Calculated properties

Compound	System	Method	Remark	Result
Pd/Si-terminated Fe2P-type Pd2Si(0001) with 12.4 O atoms per nm², deposited at random and annealed	mean of 2 samples, cut with its top layer 1.75 Å above the next (Pd/Si) layer, termination variant 1, 145 Å² surface cell	r2SCAN	some of the deposited atoms didn't stay	mean Pd-O bond length between added atoms and the substrate 2.23 Å; mean Si-O bond length between added atoms and the substrate 1.65 Å
Pd/Si-terminated Fe2P-type Pd2Si(0001) under a thin melt-quenched SiO2 layer	layer of 39 atoms per nm², mean of 2 samples, cut with its top layer 1.75 Å above the next (Pd/Si) layer, termination variant 1, 145 Å² surface cell	r2SCAN	a learned potential made the layer	mean Pd-O bond length between added atoms and the substrate 2.37 Å; mean Pd-Si bond length between added atoms and the substrate 2.47 Å; mean Si-O bond length between added atoms and the substrate 1.69 Å
MnP-structured PdSi(010) dosed with 14.6 O atoms per nm² at random positions and annealed	averaged over 2 independent structures, in-plane cell area 137 Å²	r2SCAN	-	mean Pd-O bond length between added atoms and the substrate 2.23 Å; mean Si-O bond length between added atoms and the substrate 1.65 Å